Calculated properties

With PET-OMat-S (machine-learned potential), we obtain for rhombohedral Ti3Nb3Au2 [R32, no. 155] a VRH shear modulus G of 67.50 GPa, a VRH-averaged elastic modulus E of 176.8 GPa, an elastic stiffness coefficient c11 of 245.1 GPa, an elastic stiffness coefficient c12 of 101.3 GPa, an elastic stiffness coefficient c13 of 123.0 GPa and an elastic stiffness coefficient c33 of 209.3 GPa.
Calculations on AlGaS2Te [P43] with PBEsol yield a volume per atom of 25 Å³/atom.
Calculations on hexagonal LaIr3Ni2 [P6/mmm, no. 191] with MACE-MPA-0 (machine-learned potential) (remark: without LO-TO splitting) yield a highest Γ-point phonon frequency of 258 cm-1.
Calculations on tetragonal KInSe2 [I-42d, no. 122] with r2SCAN yield a formation energy from the elements of -1.1 eV per atom.
Calculations on C4H12F4O2Se2Sn2 [P-1] (at 0.5 GPa) with r²SCAN+D3(BJ) yield a volume per atom of 11 Å³/atom.
Calculations on trigonal Al3PAsSb [P3m1, no. 156] with r2SCAN yield a conduction-band effective mass of 0.38 m_e.
Calculations on CuAu-ordered In0.5Ga0.5Sb with PBEsol+D3 (remark: doubtful: it includes the strain energy of another functional's geometry) yield a total-energy difference E − E_R-3m of -91.88 meV per atom.
With PBEsol, we obtain for orthorhombic BeZnSnGeP4 [Ama2, no. 40] (remark: doubtful: it relaxed to a cell whose proportions differ from the given one's by over 8%) a volume per atom of 20 Å³/atom.
With WC, we obtain for orthorhombic Ge5Si4C [Imm2, no. 44] ((001) in-plane biaxial strain of +0.5%) a calculated band gap of 0.0 eV.
With HSE06, we obtain for rhombohedral sodium zinc fluoride [R3c, no. 161] (remark: doubtful) a mh* (harmonic average over directions) of 1.538 m_e.
With HSE06, we obtain for Cu2HgSnS2Se2 [P1] (at 4 GPa) a calculated minimum vertical band gap of 0.537 eV.
Calculations on Nb4CoNi3Ge4 [I-42m] with PBEsol yield a calculated band gap of 0.0 eV.